First-principles data

r2SCAN ΔSCF on r2SCAN+rVV10 geometries gives a surface Mo atom (bonded to 10 Mo, and to Cl of the adsorbate; 0.1 Å above the adsorbate-free surface's top heavy atom; one of 3 alike) beside reacted ClF3 (split into Cl (on Mo) and 3 × F (on Mo)) on bare Mo(110) (coverage 0.89 per nm²) (remark: its lab check passed, but had no case like this; other products may be lower) a Mo 3d5/2 core-level binding energy relative to E$_F$ (calibrated against one experimental peak) of 227.75 eV, a Mo 3d5/2 CLS relative to the substrate component of -0.15 eV, an initial-state contribution to the Mo 3d5/2 core-level shift relative to the substrate peak of -0.05 eV and a final-state (screening) contribution to the Mo 3d5/2 binding energy shift from the substrate line of -0.10 eV.